First-principles data

Ba2SrMg intermetallic [F-43m] | PBEsol (remark: without LO-TO splitting) | maximum zone-center phonon frequency (no LO-TO splitting) 117 cm^-1
CuSnBi [P63mc], at 4 GPa | r²SCAN (remark: doubtful: two programs disagree under PBEsol) | c 8.930 Å | maximum first-shell Cu–neighbour separation r_max 3.149 Å
BiSb3Sc4Se4 [I4mm] | r2SCAN+SOC | mean atomic volume 24.7 Å³/atom
TiRuCoGa [F-43m] | PBEsol | mean atomic volume 12.8 Å³/atom
YTi2Al9 [P-3m1] | PET-OMAD-S (machine-learned potential) | mean atomic volume 16.5 Å³/atom
BeAg2SnTe2Se2 [C2] | SOGGA | heat of formation -0.20 eV atom⁻¹
ruthenium aluminide (RuAl) [P4/mmm] | HSE06 | average DOS within approximately ±0.2 eV of the Fermi level 0.627 states/eV per atom | Fermi velocity averaged over the Fermi surface 6.614 10⁵ m/s
ordered CoAlSn0.5Si0.5 [Imma] | GAM | heat of formation -0.11 eV atom⁻¹
In2Al2N3As [Pmm2] | SevenNet-l3i5 (machine-learned potential) (remark: doubtful: it relaxed to a cell whose proportions differ from the given one's by over 8%) | mean atomic volume 15.5 Å³/atom
Cu2MgSSiTe3 [Cm] | MACE-MPA-0 (machine-learned potential) | bulk modulus K 49 GPa
Ba6S2Se3Te [C2/m], biaxially strained by -1% in the (001) plane | r²SCAN | unit cell dimension a 14.68 Å | unit cell dimension b 6.605 Å | c 9.450 Å | D_calc 4.785 g/cm^3 | average nearest-neighbour interatomic distance 3.238 Å | shortest Se–X distance (X in the first shell) 3.282 Å
Be2Mg2Se3Te [R3m] | PBEsol | mean atomic volume 22.7 Å³/atom
Cu3Al3SeS5 [P31m] | PBEsol | lowest optical-branch frequency at the BZ center (negative for an imaginary mode) 54.56 cm^-1
AgAsSnS4 [Imma] | LDA (remark: doubtful: it includes the strain energy of another functional's geometry) | heat of formation -0.33 eV atom⁻¹
TaPdAl intermetallic [I4mm] | PBEsol | bulk modulus K 191 GPa
calcium nickel arsenide (CaNi2As2) [I4/mmm] | HSE06 | average DOS within approximately ±0.2 eV of the Fermi level 0.350 states/eV per atom